Calculated properties

At the r²SCAN+rVV10 level, monoclinic (P21/c) Hf0.5Zr0.5O2 with Al on 3.12% of the cation sites, Sc on 3.12% of the cation sites and compensating vacancies on 1.56% of the O sites (stress-free, one quasi-random Hf15Zr15AlScO63 cell) (remark: not checked against measurements) shows a Hill average of the bulk modulus, K_H of 189 GPa and an arithmetic mean of the Voigt and Reuss shear moduli of 97 GPa.

At the HSE06 (relaxed in HSE06) level, the F_O defect in a-In-Zn-O (In/Zn = 1/5) (E_F at CBM, vs. ½F2 and ½O2, original O-site coordination: 1 Zn (1.94 Å) + 2 In (2.09, 2.25 Å)) (remark: a learned potential made the glass; not checked against measurements; one site in one model; may include the glass's own relaxation; includes a lasting rearrangement of the glass) shows a charged-state formation energy (q = -1) of 0.83 eV.

According to transition-state theory on rev-vdW-DF2//r²SCAN+rVV10, the reaction O-H* + HfCl4 → O-HfCl3* + HCl at a full inhibitor layer of iodoethane (bound by EtI → C2H5* + I*; 1.7 per nm²) on amorphous HfO2 with 6.7 OH/nm² (1.19 nm² supercell, gas pressure 10 Pa) (remark: not checked against measurements; one patch of a glass that a learned potential made; with estimated vibrations) has an Arrhenius activation energy of the reaction from the adsorbed state at 250 °C of 0.99 eV, a log10[k(250 °C)/s⁻¹] for the adsorbed precursor state reacting of 3.5, a log k_b (base 10, backward reaction, s⁻¹) at 250 °C of 9.6 and a lg of the reactive collision probability at the surface at 250 °C of -1.5.

At the LAK on r²SCAN geometries level, a Zn atom (bonded to 4 O; 3.47 Å from the defect) at an O vacancy holding two H (charge +2; as one H on metal and a hydroxyl; the missing O was bonded to 2 In and 2 Zn; nearest metals In at 2.2 Å, In at 2.6 Å, Zn at 2.7 Å, Zn at 3.0 Å and In at 3.8 Å) in amorphous In-Ga-Zn oxide (In:Ga:Zn = 2:1:2) (remark: such values missed their lab check; a learned potential made the glass; the structure isn't a minimum in HSE06; the sign means little, as η is near 1) shows a QCC C_Q for Zn-67 of -27.1 MHz.

According to r²SCAN, Al on Si's site next to a vacancy of Si in diamond cubic Si (Fd-3m) (net spin 1 μB at charge 0 and 2 μB at charge -1) (remark: the spin is unsure; such values missed their lab check) has an emission bandwidth at 0 K for electron capture by a center of charge 0 of 0.06 eV and a luminescence band width at 0 K for capture of a hole by the defect with charge -1 of 0.05 eV.

According to LAK on r²SCAN geometries, an O atom (bonded to 1 In and 3 Zn at 1.88 to 2.19 Å) in a-In-Zn-O (cation ratio In:Zn = 1:3) (non-defective cell, melt-quench realization 4) (remark: such values missed their lab check; a learned potential made the glass) has an oxygen-17 quadrupolar coupling C_Q of 2.78 MHz.

At the HSE06 + Boltzmann transport with a constant mean free path level, CaGeNi (P4/nmm) (structure optimized with r2SCAN) (remark: not checked against measurements) shows a transverse Lorentz-force magnetoresistance Δρ/ρ (mean over three axes, B × MFP = 100 T nm) of 1.1 %, a transverse Lorentz-force magnetoresistance Δρ/ρ (mean over three axes, B × MFP = 1000 T nm) of 35 %, an ordinary (orbital) longitudinal magnetoresistance averaged over three axes at a field–mean-free-path product of 100 T nm of 0.52 % and an ordinary (orbital) longitudinal magnetoresistance averaged over three axes at a field–mean-free-path product of 1000 T nm of 13 %.

According to optB88-vdW//rev-vdW-DF2, Co(EtCp) adsorbed on Co(0001) (remark: the same calculation in rev-vdW-DF2 missed its lab check) has a formation energy referenced to solid Co and gas-phase CH4 and H2 of 6.00 eV.

According to r²SCAN+rVV10, bis(ethylbenzene)molybdenum adsorbed on a full inhibitor layer of acetic acid (bound by AcOH + OH* → C2H3O2* + H2O; 3.4 per nm²), less one molecule per cell, on amorphous SiO2 with 4.1 OH/nm² (1.45 nm² of surface per supercell) (remark: a structure isn't fully relaxed; one patch of a glass that a learned potential made; the slab has a lower form) has a shortest distance from the molecule's H to the surface's O of 2.43 Å, a height of the precursor's Mo relative to the undisturbed layer's topmost non-H atom of 0.3 Å and a Bader charge of the adsorbate of 0.03 e.

At the rev-vdW-DF2//r²SCAN+rVV10 level, the reaction GaCH3(g) + H* → GaH(CH3)* (insertion in a surface bond) at a surface Ga atom on H/GaN(0001) (H on 3 of every 4 surface atoms, 1.05 nm² slab cell) (remark: not checked against measurements) shows an activation energy from the adsorbed state of 1.39 eV and an E_TS − E(separated reactants) of -0.70 eV.

At the r²SCAN+rVV10 level, wurtzite GaN with Er on 16.7% of the cation sites (stress-free, one quasi-random Ga40Er8N48 cell) shows a unit-cell volume per cation site of 24.38 Å³, a c/a of 1.599 and a mean wurtzite internal parameter u of 0.3817.

According to r²SCAN+rVV10, ZrO2 in the tetragonal P42/nmc structure with Ca replacing 3.12% of the cations, charge-balanced by vacancies on 1.56% of the O sites (in-plane lattice fixed to the polar phase's (001) plane at -3% biaxial strain, most stable orientation of this phase, one Zr31CaO63 special quasirandom structure) (remark: not checked against measurements) has a calculated E_g (counting any defect levels) of 4.3 eV.

According to r²SCAN, half-Heusler MgPtSb (remark: not checked against measurements) has a λ_ep of 0.402, an electron–phonon transport coupling parameter of 0.399 and a logarithmic average phonon frequency ω_log of 12.2 meV.

According to scalar-relativistic r²SCAN, an isolated pair of neutral Ar and Zn atoms (lowest electronic state found, positive if the Zn end is positive) has a dipole moment at R = 1.8 Å of -4.18 D, a dipole moment at R = 2 Å of -3.51 D, a dipole moment at R = 2.2 Å of -2.77 D, a dipole moment at R = 2.4 Å of -2.09 D, a dipole moment at R = 2.6 Å of -1.51 D and a dipole moment at R = 2.8 Å of -1.06 D.

According to r²SCAN-D4/SMD//B3LYP-D4 with no outer waters, the aqueous half-reaction [Ti(OH)(H2O)5]³⁺ + H⁺ + e⁻ ⇌ [Ti(H2O)6]³⁺ (remark: the same calculation in ωB97M-V/SMD missed its lab check; the method's mean absolute error on like measurements is 0.26 V) has a standard electrode potential vs SHE of 0.31 V.

According to ωB97M-V without VV10//ωB97X-D3(BJ), gaseous ZrF4(NMe3) (name: tetrafluoro(trimethylamine)zirconium) (remark: not checked against measurements) has a mean static electronic polarizability volume α′ of 12.3 Å³.

At the r²SCAN+rVV10 level, the etch step *Al + *OH + HF(g) + H2O(g) → *Al-F + H2O(g) + H2O(g) (HF turning OH into H2O, with H2O as the proton's relay) on amorphous Al2O3 with an OH coverage of 7.2 nm⁻² (periodic surface cell, 1.11 nm² in area) (remark: one patch of a glass that a learned potential made; the surface is metastable, as it has a lower form) shows a length of the newly formed Al-F bond in the product of 1.68 Å.

According to BEEF-vdW + harmonic transition-state theory on rescaled rev-vdW-DF2 geometries and vibrations, C diffusion into the Si-terminated (112) surface of tetragonal WSi2 (carbon at 1.2 atoms per nm², moving from its lowest energy minimum at depths up to 2.15 Å to its lowest at depths of 2.15 to 4.3 Å) (remark: not checked against measurements; the saddle leads to a state with a displaced host atom) has a decimal logarithm of the rate constant k in reciprocal seconds at 200 °C of -4.1, a decimal logarithm of the rate constant k in reciprocal seconds at 300 °C of -1.1 and a decimal logarithm of the rate constant k in reciprocal seconds at 400 °C of 1.1.

According to RPBE//rev-vdW-DF2, the reaction Rh(cod)(Cp)* → Rh(cod)* + (Cp)* on Rh(211) (cod: 1,5-cyclooctadiene) (remark: this method puts whole depositions too far uphill) has a reaction energy E_rxn, non-interacting separate adsorbates of -2.35 eV.

According to r²SCAN+rVV10//rev-vdW-DF2, C14 Al2Hf (P6_3/mmc) has an enthalpy of formation of -0.5 eV atom⁻¹.

According to r²SCAN, a Ga atom (neighbours O at 1.83, 1.84 and 1.84 Å; H at 1.68 Å; nearest metal Zn at 3.01 Å; 1.68 Å from the defect) at an O vacancy holding one H (charge -1; as H on metal; the missing O was bonded to 2 Ga and 1 Zn; nearest metals Zn at 1.6 Å, Ga at 1.8 Å, Zn at 3.0 Å, Ga at 3.2 Å and Zn at 3.3 Å) in amorphous Ga-Zn oxide (Ga:Zn = 1:2) (remark: not checked against measurements; a learned potential made the glass; metals trap two of the electrons, and in HSE06 such forms are almost never as stable as charge +1; without the cell's charged background, about 0.2 eV higher per unit of positive charge; with the core hole its sign may differ) has an initial-state Ga 1s core-level binding energy shift relative to the Ga average in the defect-free film of 0.84 eV and a change in the atom's initial-state Ga 1s binding energy on introducing the defect of 0.51 eV.

At the r²SCAN+rVV10 level, Eu-doped polar orthorhombic HfO2 (Pca2₁) with Eu on 12.5% of cation sites and charge-compensating vacancies on 3.12% of O sites (σ = 0, single SQS configuration, Hf28Eu4O62) shows a mass density of 10.028 g/cm³ and an effective polar phonon frequency of 288 cm-1.

At the GGA-PBEsol level, the densely packed step exposing a triangular microfacet (step B) on the (111) facet of Al (Fm-3m) (obtained from the unreconstructed stepped (331) surface with single-layer steps and 5.7 Å terraces) (remark: rough, as it depends on the slab's thickness; such dipoles came out smaller than the few measured ones) shows a step dipole per period along the edge (positive values lower the work function) of 0.017 D.

According to DFT-LDA, Mg-doped polar orthorhombic Hf0.5Zr0.5O2 (Pca2₁) with Mg on 3.12% of cation sites and charge-compensating vacancies on 1.56% of O sites (stress-free, one Zr16Hf15MgO63 SQS, monodomain, 1 = long axis, 3 = polarization direction with fluorite as the nonpolar reference) (remark: not checked against measurements) has a piezoelectric constant e33 of -1.44 C/m², a piezoelectric constant e31 of -1.00 C/m², a piezoelectric constant e32 of -1.47 C/m², a piezoelectric constant e15 of -0.15 C/m² and a piezoelectric constant e24 of 0.75 C/m².

At the ωB97M-V/C-PCM//B3LYP-D4 level, the splitting of the Si–O linkage of Si(NHSiH3)(OSiH3)(OH)-OSiH3 (a molecular model of silicon oxynitride) by a molecule of H3PO4 in aqueous media (3 additional explicit H₂O, etchant at 1 mol L⁻¹, associative reaction path) (remark: this method missed its lab check; no saddle was found, so a constrained structure stands in for it) shows a ΔG_TS1 relative to the sum of the isolated reactants (Si–O bond making, T = 25 °C) of 57.8 kJ/mol.

At the ωB97X-D3(BJ) level, the MoOCl3 + HCl → Mo(OH)Cl4 addition transition state in the gas phase (via the spin-doublet route) shows an imaginary frequency magnitude of 1274 cm-1, a Hirshfeld charge of the first reactant fragment of 0.06 e and an integrated spin density on the atoms of reactant 1 of 0.98.

At the r²SCAN ΔSCF level, an O atom (of a hydroxyl; neighbours Ga at 1.87 Å (which has 4 O), Zn at 1.98 Å (4 O); H at 0.987 Å; 0.99 Å from the defect) at interstitial H (charge +1; as a hydroxyl; nearest metals Zn at 2.4 Å, Ga at 2.4 Å, In at 2.4 Å, Ga at 2.8 Å and In at 2.8 Å) in amorphous In-Ga-Zn oxide (In:Ga:Zn = 1:2:1) (remark: a learned potential made the glass; without the cell's charged background, about 0.2 eV higher per unit of positive charge) shows a ΔE_B(O 1s) with respect to the pristine-film O average of 1.41 eV.

According to r²SCAN, an O atom (bonded to 3 Ga; 3.38 Å from the defect) at an O vacancy (charge +2; the missing O was bonded to 2 Ga and 1 Zn; nearest metals Ga at 2.0 Å, Zn at 2.4 Å, Ga at 2.9 Å, Ga at 3.0 Å and Ga at 3.1 Å) in amorphous Ga-Zn oxide (Ga:Zn = 5:1) (remark: such values missed their lab check; a learned potential made the glass; includes a lasting rearrangement of the glass) has an oxygen-17 quadrupolar coupling C_Q of 5.42 MHz and an electric field gradient asymmetry parameter of 0.49.

According to PBE0-D4//rev-vdW-DF2, the sublimation Ga2(NHtBu)2Cl4(s) → Ga2(NHtBu)2Cl4(g) (P21/c phase, molecular solid, 2 formula units in each primitive cell) (remark: the same calculation in rev-vdW-DF2 missed its lab check on differences between like compounds) has an E_sub (no ZPE or thermal corrections) of 116.7 kJ/mol, a Δ_subH at 298 K of 112.8 kJ/mol and a D4 dispersion correction to the static sublimation energy of 116.8 kJ/mol.

At the G₀W₀@r²SCAN + r²SCAN relaxation energies level, the Cl_i defect in α-AlF3 (remark: a lower state may be missing; an unsure finite-size correction; the carriers may be the host's own; a charge may not be stable; the host's gap may be too narrow; not converged with the cell's size; not checked against measurements) shows a (1+/2+) CTL above the VBM of 2.71 eV.

According to ωB97M-V//ωB97X-D3(BJ), the gas-phase dissociative ionization e⁻ + InF3(NCMe) → InF2(NCMe) + F⁺ + 2 e⁻ (NCMe: acetonitrile) (remark: not checked against measurements) has a thermochemical reaction threshold ΔE(0 K) of 22.21 eV.

At the LAK on r²SCAN geometries level, an O atom (bonded to 2 In and 1 Ga; to 2 In, 1 Ga and 1 Zn without the defect; 3.05 Å from the defect) at interstitial H (charge -1; as a hydroxyl; nearest metals Zn at 2.5 Å, Ga at 2.8 Å, In at 2.9 Å, Zn at 3.0 Å and Ga at 3.1 Å) in a-InGaZnO4 model prepared by cooling at 270 K/ps (remark: such values missed their lab check; a learned potential made the glass; metals trap two of the electrons, and in HSE06 such forms are almost never as stable as charge +1; includes a lasting rearrangement of the glass) shows an oxygen-17 quadrupolar coupling C_Q of -3.51 MHz.